First-principles data

compound & space group & case & method & remark & result \\
\hline
aluminum & Fm$\bar{3}$m & B$_{\mathrm{i}}$ defect, p(B$_{2}$H$_{6}$) = p(H$_{2}$) = 1 bar, assuming no compound formation & r2SCAN+rVV10 on rescaled r2SCAN geometries & the same calculation in r2SCAN missed its lab check on heats of solution; beyond the dilute limit, so only a formal value & log10 of the solubility in B atoms per host atom (800 °C) -1.1 \\
molybdenum & Im$\bar{3}$m & B–vacancy complex, exposed to B$_{2}$H$_{6}$ and H$_{2}$ at 1 bar each, equilibrium vacancy population, compound formation suppressed & RPBE on rescaled r2SCAN geometries & not checked against measurements & log10 of the solubility in B atoms per host atom (100 °C) -18.3; log10 of the solubility in B atoms per host atom (400 °C) -7.0 \\
rhodium & Fm$\bar{3}$m & B–vacancy complex, exposed to B$_{2}$H$_{6}$ and H$_{2}$ at 1 bar each, equilibrium vacancy population, compound formation suppressed & r2SCAN+rVV10 on rescaled r2SCAN geometries & not checked against measurements; beyond the dilute limit, so only a formal value & log10 of the solubility in B atoms per host atom (400 °C) -0.9; log10 of the solubility in B atoms per host atom (800 °C) 1.9 \\
W & Im-3m & B trapped at a vacancy, vacancies in equilibrium, under 1 bar each of B2H6 and H2, if no compound forms & r2SCAN+rVV10 on rescaled r2SCAN geometries & not checked against measurements & log10 of the solubility in B atoms per host atom (100 °C) -30.8; log10 of the solubility in B atoms per host atom (400 °C) -14.2; log10 of the solubility in B atoms per host atom (800 °C) -6.3 \\
Ru & P63/mmc & interstitial B, under 1 bar each of B2H6 and H2, if no compound forms & DFT (r2SCAN) & this method missed its lab check on heats of solution & log10 of the solubility in B atoms per host atom (100 °C) -7.3 \\
copper dialuminide & I4/mcm & B$_{\mathrm{i}}$ defect, p(B$_{2}$H$_{6}$) = p(H$_{2}$) = 1 bar, assuming no compound formation & PBEsol on rescaled r2SCAN geometries & not checked against measurements & log10 of the solubility in B atoms per host atom (100 °C) -8.1; log10 of the solubility in B atoms per host atom (400 °C) -2.1 \\
titanium & P6$_{3}$/mmc & B–vacancy complex, exposed to B$_{2}$H$_{6}$ and H$_{2}$ at 1 bar each, equilibrium vacancy population, compound formation suppressed & RPBE on rescaled r2SCAN geometries & not checked against measurements & log10 of the solubility in B atoms per host atom (100 °C) -5.1 \\